crystal  space group  case  functional  mean NN distance [Å]  distance from beryllium to the closest atom in its first coordination shell [Å]  distance from beryllium to the furthest atom in its first coordination sphere [Å]
Be  P6_3/mmc, hexagonal  +1.6% biaxial (0001) strain at constant perpendicular cell length  PBEsol  2.219  2.219  2.293